Computed values

Ag₂In₂Te₃Se in No. 5
functional: r²SCAN
electron effective mass m*: 0.06 mₑ

Mg₂Cd₂HgSeTe₄ in No. 5
functional: r²SCAN
electron effective mass m*: 0.13 mₑ

CaMg₂S₃ in No. 71
functional: r²SCAN
electron effective mass m*: 0.46 mₑ

In₄Sb₄SeS₃ in No. 8
functional: rev-vdW-DF2
electron effective mass m*: 0.50 mₑ

Cs₂Rb₂HgBi₂ in No. 166
functional: GGA-PBEsol
electron effective mass m*: 0.23 mₑ

Mg₂GaPN₄ in No. 31
functional: GGA-PBEsol
electron effective mass m*: 0.31 mₑ

CaPb₃O₂Po₂ in No. 74
functional: r²SCAN
electron effective mass m*: 0.28 mₑ

BeCdHgTe₃ in No. 8
functional: r²SCAN
electron effective mass m*: 0.10 mₑ

Pd3V2S8 in P-3m1
functional: vdW-DF
electron effective mass m*: 0.84 mₑ

PbCd₃Se₂Te₂ in No. 25
functional: GGA-PBEsol
electron effective mass m*: 0.21 mₑ

In₃Ga₅Se₄S₄ in No. 6, freestanding sheet, 2 monolayers
functional: r²SCAN+D3(BJ)
electron effective mass m*: 0.23 mₑ

CsRbI₂Cl₁₂ in No. 166
functional: r²SCAN
remark: doubtful
electron effective mass m*: 0.72 mₑ

SnSSe in C2/c, sheet, 2 layers
functional: r²SCAN+D3(BJ)
remark: doubtful
electron effective mass m*: 0.35 mₑ

AgAuAl₂O₄ in No. 187
functional: r²SCAN
electron effective mass m*: 0.56 mₑ

CsScS₂ in No. 194
functional: r²SCAN
electron effective mass m*: 0.58 mₑ

Mg₂Hg₃S₄Se in No. 119
functional: GGA-PBEsol
electron effective mass m*: 0.08 mₑ